{"formula": "Y monomer on Ti(0001)", "xc": "transition-state theory on PBEsol", "remark": "the same calculation in r2SCAN+rVV10 missed its lab check on barriers; the program warned about an electronic state; only a scale, as the barrier is under 3 kT", "rate per path of hopping in the easiest direction (25 °C) [s⁻¹]": 6.1e+10, "rate per path of hopping in the easiest direction (100 °C) [s⁻¹]": 1.1e+11, "rate per path of hopping in the easiest direction (250 °C) [s⁻¹]": 2e+11, "rate per path of hopping in the easiest direction (400 °C) [s⁻¹]": 2.9e+11}
{"formula": "Y_Hf + V_O complex at the (110)-plane 180° domain wall in Pca2₁ orthorhombic Hf0.5Zr0.5O2", "case": "opposite tetragonal pattern in the two domains, no polar-layer offset, cation species alternating plane by plane along [001], defect complex of charge +1 at fractional coordinates (0, 0, 0) and (0.25, -0.25, 0.25) of the nonpolar parent phase, 3-fold oxygen site, one complex per 74 Å² of wall", "xc": "LDA on r2SCAN+rVV10 geometries", "remark": "not checked against measurements; uncorrected for its images' field, which can attract the wall", "binding energy to the wall (positive if they attract) [eV]": 0.914, "size of its energy difference between the two domains [eV]": 0.000}
{"formula": "ordered Hf0.5Zr0.5O2", "sg": "Pc", "case": "nitrogen–lanthanum complex (N_O–La_Hf), polar orthorhombic phase, Hf and Zr in alternate (001) planes, charge +1, spin 1/2, on the O site with 2 Hf and 2 Zr at a mean 2.19 Å, about C1 symmetry, nucleus: Hf with 6 O at 1.97 to 2.27 Å and 1 N at 2.15 Å, 2.15 Å from the atom with the most spin", "xc": "PBEsol on HSE06 geometries", "remark": "this charge is never the stable one; the isotropic part lacks core polarization", "isotropic ¹⁷⁷Hf hyperfine coupling a [MHz]": -8.74, "axial ¹⁷⁷Hf hyperfine coupling b (A∥ = a + 2b) [MHz]": -0.15}
{"formula": "gaseous GaC9F6H16NO2 in the saturated vapor over solid Ga2(C7H10F6NO2)2(Me)4 (C7H10F6NO2 has SMILES COCCNCC([O-])(C(F)(F)F)C(F)(F)F)", "case": "hypothetical P21/c molecular crystal with 2 formula units in the primitive cell, packing taken from the In analog", "xc": "rev-vdW-DF2", "remark": "this method missed its lab check on differences between like compounds; melting and decomposition are ignored; this method overstates metal-organics' vapor pressures, on average over tenfold; the molecule's bonds changed as the crystal relaxed, so its structure may be wrong; the molecule's bonding changes as it leaves the crystal; this functional's sublimation energies depend on the pseudopotentials", "mole fraction (at the temperature where the vapor pressure is 1 Torr)": 1}
{"formula": "a single W adatom on Rh(111) under 1.5% of biaxial compression", "xc": "r2SCAN+rVV10", "remark": "not checked against measurements; the slab's magnetism may be an artefact", "hopping diffusion barrier in the easiest direction [eV]": 0.434}
{"formula": "tantalum interfacial diffusion at the coincidence-lattice interface of Rh(111) against O-terminated SiO2 α-quartz (0001)", "case": "13:4 supercell match, relative rotation 13.9°, with the strain (-1.5% and -1.5%) applied to SiO2", "xc": "r²SCAN", "remark": "this method missed its lab check; an idealized interface; metastable, as the host can rebuild around the defect", "energy of the Ta interstitial or interstitialcy above the most stable state of Ta there [eV]": 1.27}
{"formula": "(2×1)-reconstructed germanium (100) surface with one chlorine atom bonded to each dimer atom", "case": "one impact of a neutral 25 eV Ar atom, perpendicular impact 0.1 Å from the topmost atom (Cl), trajectory 0.10 Å from Cl at +2.0 Å relative to the top and 0.69 Å from Ge at the top, substrate T = 0 K, at the time of greatest force on the projectile", "xc": "RPBE on r2SCAN geometries", "remark": "not checked against measurements; one trajectory, not a mean", "potential energy (relative to the slab at rest and the projectile far away) [eV]": 14.28}
{"formula": "clean Ni(111) single-crystal surface", "case": "ordered monolayer of the carboxylic acid C13H10O2 (R-COOH → RCOO* + ½ H2, R = biphenyl-4-yl), surface density 3.85 molecules per nm², 2 in each cell", "xc": "BEEF-vdW on rev-vdW-DF2 geometries", "remark": "not checked against measurements; uncertain by about 0.2 μB", "change in the ferromagnetic slab's spin moment on coating [μB per molecule]": 0.1}
{"formula": "thermal ALD of CuAl2 on Al/Cu-terminated θ-CuAl2(101) from Cu(dmap)2, then AlH(CH3)2", "case": "doses: 10 Pa for 2 s then 100 Pa for 10 s, with 5 s purges, dmap: 1-dimethylamino-2-propoxide", "xc": "a mean-field microkinetic model on r2SCAN+rVV10//rev-vdW-DF2 (worse than guessing on published processes)", "remark": "this model missed its lab check; the precursor already loosens a ligand as it lands; the model has no sink for the precursor's carbon, so any that stays limits growth; saturation is unsure, as dense layers rebuild the surface; the cycles deposit an excess of the co-reactant's metal, with solid Al2O3 favoured; the co-reactant alone keeps depositing its own metal", "net Al growth per cycle (300 °C) [atoms/nm²]": 3800, "net Cu growth per cycle (300 °C) [atoms/nm²]": 0.10}
{"formula": "fluorinated monoclinic HfO2(-111), with 18.3 F per nm²", "case": "ligand transfer F* + SiHCl(CH3)2 → H* + SiFCl(CH3)2, which hands H to a top Hf atom (originally bonded to 5 F and 3 O), 1.31 nm² cell", "xc": "HSE06-D3(BJ)//r2SCAN+rVV10", "remark": "not checked against measurements; the starting site has a lower form; the surface is metastable, as it has a lower form", "adsorption energy before reaction (negative if bound) [eV]": -0.75, "reaction energy (from the separated reactants to the adsorbed products, before desorption) [eV]": 0.12, "reaction energy (from the separated reactants to the separated products, in the surface's lowest form found) [eV]": 0.24}
{"formula": "substitution step from [Zr(OH)4(H2O)2] + C7H6O3 to [Zr(C7H5O3)(OH)3(H2O)2] + H2O in water", "case": "ligand, in any protonation state: salicylate", "xc": "ωB97M-V/C-PCM//B3LYP-D4 with no outer waters", "remark": "not checked against measurements, and ωB97M-V/SMD's mean absolute error on binding constants is 9.3 log units", "log10 of the equilibrium constant at 25 °C": 6.2}
{"formula": "reaction Mo((CH3)3CN)2(N(CH3)2)2* → Mo((CH3)3CN)2(CH3NCH2)(N(CH3)2)* + H* on Si-terminated tetragonal MoSi2(112) precovered with 4.8 CH3 per nm²", "case": "surface cell area 1.65 nm²", "xc": "r2SCAN+rVV10//rev-vdW-DF2", "remark": "the same calculation in rev-vdW-DF2 missed its lab check on clean surfaces' barriers; the barrier may be too high, as the path starts above the reactants' lowest state; the surface itself rearranges; the layer rearranges into a higher form than its reference, and a lower one may exist", "activation barrier from the adsorbed reactant [eV]": 1.98, "energy of the transition state relative to the gas-phase reactant [eV]": 1.31}
{"formula": "Ge solute at the Σ13 (510)/[001] symmetrical tilt grain boundary of bcc Mo", "case": "one impurity atom per 0.76 nm²", "xc": "GGA-PBEsol", "remark": "only its sign in r2SCAN was checked against measurements", "Rice-Wang change in the work of separation per solute atom (negative if embrittling) (solute at its most stable site on either fracture surface) [eV]": -1.32}
{"formula": "amorphous InGaZnO4 of low density (5.53 g/cm³)", "case": "In atom (bonded to 5 O; 3.65 Å from the defect) at two interstitial H from a split H2 (charge 0; as one H on metal and a hydroxyl; the metals nearest to either H are Zn at 1.6 Å, Ga at 2.4 Å, Zn at 2.5 Å, Ga at 2.6 Å and Zn at 2.7 Å)", "xc": "HSE06 on r2SCAN geometries", "remark": "such values missed their lab check, which had only other elements; a learned potential made the glass", "quadrupole coupling C_Q of ¹¹⁵In [MHz]": 130}
{"formula": "MgSiO3 (amorphous)", "case": "one Ne atom, most favorable site in one cell, center to nearest glass atom 2.51 Å before insertion, shortest contact after insertion 2.49 Å for Ne–Mg", "xc": "r2SCAN+rVV10", "remark": "not checked against measurements; a learned potential made the glass; bonds of the glass change", "solution energy (from the free gas, negative if bound) [eV]": -0.13, "zero-point correction to the solution energy [eV]": 0.02}
{"formula": "In-Ga-Zn oxide (amorphous, 5:1:3 metal atomic ratio)", "case": "metal with a share of the trapped electrons at an O vacancy holding one H (charge -1; with two electrons trapped on metals)", "xc": "LAK on r2SCAN geometries", "remark": "such values missed their lab check; a learned potential made the glass; most sites may ionize in a larger cell; most sites are probably less stable than at charge +1", "size of the quadrupole coupling C_Q of ⁷¹Ga (mean over 4 sites where that is Ga) [MHz]": 16.4, "size of the quadrupole coupling C_Q of ⁷¹Ga (lowest of 4 sites where that is Ga) [MHz]": 14.1, "size of the quadrupole coupling C_Q of ⁷¹Ga (highest of 4 sites where that is Ga) [MHz]": 19.2, "scatter (1σ) of the size of the quadrupole coupling C_Q of ⁷¹Ga (over 4 sites where that is Ga) [MHz]": 2.2}
{"formula": "h-BN", "sg": "P63/mmc", "case": "vacancy–oxygen complex (V_B–O_N), at the measured lattice, charge -1, spin 1/2, about C2v symmetry, nucleus: B with 3 N at 1.44 to 1.46 Å, 3.8 Å from the atom with the most spin, mean of 2 alike", "xc": "DD-PBE0 on HSE06 geometries", "isotropic ¹¹B hyperfine coupling a [MHz]": 5.15, "axial ¹¹B hyperfine coupling b (A∥ = a + 2b) [MHz]": 0.71, "quadrupole coupling eQVzz/h of ¹¹B [MHz]": 3.70, "net spin on the atom (in its Voronoi cell) [electrons]": 0.003}
{"formula": "AlAs", "case": "tellurium–silicon complex (Te_As–Si_Al), charge 0, C3v symmetry, local vibrational mode: the 3rd highest of 3, in a phonon gap", "xc": "r²SCAN", "share of the mode's kinetic energy (on the defect's Si)": 0.59, "share of the mode's kinetic energy (on an As 2.41 Å from the defect's Si, the highest in share of 3 such)": 0.07, "share of the mode's kinetic energy (on an As 2.41 Å from the defect's Si, the 2nd highest in share of 3 such)": 0.07, "share of the mode's kinetic energy (on an As 2.41 Å from the defect's Si, the 3rd highest in share of 3 such)": 0.07, "angle of the motion from a ⟨111⟩ direction (for the defect's Si) [degrees]": 0}
{"formula": "(Y, Ta):Hf0.5Zr0.5O2, antipolar orthorhombic Pbca, Y/(all cations) = 6.25%, Ta/(all cations) = 6.25%", "case": "Hf14Zr14Y2Ta2O64 SQS supercell, one configuration, matched to the polar phase's (001) plane at +2% biaxial strain, own lowest-energy orientation", "xc": "r2SCAN+rVV10", "effective coordination number of Y": 6.8, "mean bond length of Y [Å]": 2.280, "effective coordination number of Hf": 6.8, "mean bond length of Hf [Å]": 2.149, "effective coordination number of Zr": 6.8, "mean bond length of Zr [Å]": 2.162}
{"formula": "CN/η2-CuAl(001) (Al/Cu-terminated, b < c < a setting)", "case": "surface cell area 1.23 nm²", "xc": "r2SCAN+rVV10//rev-vdW-DF2", "remark": "not checked against measurements; the surface itself rearranges; at best metastable in rev-vdW-DF2; may be far too high, as forms that rebuild the surface were set aside", "mean formation energy per adsorbate (8.1 per nm², against CH4(g), NH3(g) and H2(g)) [eV]": 2.75, "mean formation energy per adsorbate (10.6 per nm², against CH4(g), NH3(g) and H2(g)) [eV]": 3.11}
{"formula": "a-SiC:H with 42 at.% H (modeled as Si40C44H60)", "case": "reaction Si-C + H2S → Si-SH + H-C of one molecule with one Si-C bond, at one 1.9 Å bond chosen for a low-lying TS, where the attacked Si has 4 C neighbors and the leaving C has 4 Si, at 84°, 104° and 136° to the bond", "xc": "rev-vdW-DF2 on r2SCAN+rVV10 geometries", "remark": "the same calculation in r2SCAN+rVV10 missed its lab check on reaction energies; the glass is a bond-switching model", "reaction energy (from the free gas and the empty glass, negative if favourable) [eV]": 0.67}
{"formula": "interstitial hydrogen near the Al2O3/Ge(001) heterointerface", "case": "1.8 Å into the amorphous Al2O3 from interface 1, the upper (001) face of Ge against Al2O3, bonded to 1 O at charge +1, bonded to 1 O at charge -1", "xc": "HSE", "remark": "one site in one model; shallow levels aren't counted; the H stays a proton, with its electrons on the stack's own atoms", "stable charge with the Fermi level at the VBM of Ge [e]": 1, "stable charge with the Fermi level at the CBM of Ge [e]": -1}
{"formula": "Nb4N3", "sg": "I4/mmm", "case": "solute Mn atoms, element-rich limits at μi = μi(pure element) or where a vacancy formation energy reaches zero, other compounds neglected", "xc": "RPBE on r2SCAN geometries", "remark": "the same calculation in r2SCAN missed its lab check", "equilibrium activation energy of diffusion by Nb vacancies, from its most stable site (Nb-rich) [eV]": 4.41, "equilibrium activation energy of diffusion by Nb vacancies, from its most stable site (N-rich) [eV]": 3.04}
{"formula": "Si", "case": "iron–carbon complex (Fe_i–C_Si), spin magnetic moments of 3 and 2 μB in charge states +1 and 0, respectively, metastable in charge state 0", "xc": "DD-r2SCAN", "remark": "the pair isn't bound at some charges; such barriers missed their lab check, and real ones can be far lower", "Marcus capture barrier (electron capture at charge +1) [eV]": 0.07, "Marcus capture barrier (hole capture at charge 0) [eV]": 1.18}